Computed values

We ran r2SCAN+SOC on Rh4CoSi2 in R-3m, rhombohedral (magnetic ordering: UUD) (remark: doubtful) and found that its energy relative to the state initialized with parallel spins is -198.1 meV per Co atom.
When Ir2CoPt in P4mm (spins 90° spiral) is calculated with DFT-LDA (remark: doubtful), the energy relative to the state initialized with parallel spins is 40.18 meV per Co atom.